First-principles data

## rock-salt LaO in Fm-3m, biaxial ε_∥ = +3%, (001) plane
rVV10 results
density of electronic states g(E) within roughly 0.2 eV on either side of the Fermi level: 0.579 states/eV per atom
average electron speed at the Fermi level: 6.232 10⁵ m/s
energy relative to the unstrained structure: 23.20 meV/atom
mean in-plane stress σ_∥ (positive = tensile): 6.761 GPa

## YSc3Cu4 in P4/mmm
MS-B86bl results
density of electronic states g(E) within roughly 0.2 eV on either side of the Fermi level: 0.612 states/eV per atom

## Ni2InSb in P-6m2
TM results
volume: 16.7 Å³/atom

## CuInGeS4 in I-4
DD-RSH-CAM results
computed energy gap: 2.90 eV

## CaHfCu2 in P4/mmm
PET-OMat-S (machine-learned potential) results
remark: without LO-TO splitting
maximum zone-center phonon frequency (no LO-TO splitting): 189 1/cm

## InGaAl4P6 in P3m1, (0001) plane strained biaxially by -3%, remaining dimensions unchanged
DFT (PBEsol) results
energy relative to the unstrained structure: 25.64 meV/atom
mean in-plane stress σ_∥ (positive = tensile): -6.873 GPa

## CdSn4Se5 in I4/m
hybrid DFT (HSE06) results
computed energy gap: 0.28 eV

## Cu2ZnI4 in I-42m, +1% uniaxial strain along [100]
DFT (PBEsol) results
energy relative to the unstrained structure: 0.198 meV/atom
stress along the uniaxial loading direction (positive for tension): 0.214 GPa

## RbErTe2 in R-3m
DFT (PBEsol) results
remark: doubtful
cell parameter along the c axis: 25.39 angstrom

## Y2PTe in R-3m
DFT (PBEsol) results
electron-phonon resistivity at 300 K: 21.6 micro-ohm cm

## BaCaCuIn in R3m
SOGGA11 results
remark: doubtful: it relaxed to a cell whose proportions differ from the given one's by over 8%
computed energy gap: 0.00 eV

## In2AlGaS4 in P1
hybrid DFT (HSE06) results
computed direct gap E_g,dir: 1.727 eV

## Sc6Co2NiPt3 in I4mm
PET-OMat-S (machine-learned potential) results
B_0: 120 GPa

## Be2Au in Fd-3m
DFT (r2SCAN) results
density of electronic states g(E) within roughly 0.2 eV on either side of the Fermi level: 0.123 states/eV per atom
intraband plasma frequency ω_p (isotropic average): 6.199 eV
ρ_0λ averaged over transport directions: 14.96 10⁻¹⁶ Ω m²

## Sc2PdAg in Fm-3m
WC results
volume: 18.4 Å³/atom

## NbWRu6Si4 in I4/mmm, at 6 gigapascals
DFT (PBEsol) results
remark: without LO-TO splitting
maximum zone-center phonon frequency (no LO-TO splitting): 433 1/cm

## Nb2FeMn in Fm-3m
DFT (PBEsol) results
magnetization M: 0.22 μB per atom

## CsRbMg2As2 in P4mm
DFT (PBEsol) results
remark: doubtful
static dielectric constant: 12.1

## Ba4AsSe2I in P2/m
DFT (PBEsol) results
min. optical phonon freq. at Γ (imag. as negative): 45.75 1/cm

## KAg2InCl6 in R-3
DFT (r2SCAN) results
remark: doubtful
hole effective mass m_h* harmonically averaged over directions: 4.004 m0

## TiNbSe in P4/nmm
rVV10 results
density of electronic states g(E) within roughly 0.4 eV on either side of the Fermi level: 0.699 states/eV per atom

## Ba2TeCl2 in P-3m1
PET-OMat-S (machine-learned potential) results
volume: 38.2 Å³/atom

## ZnC4H4Se3S in P1
DFT (r2SCAN) results
average distance from Se to the nearest atom: 1.833 angstrom

## Hg5S4Se in Cm
SevenNet-0 (machine-learned potential) results
formation energy from the elements: -0.14 eV atom⁻¹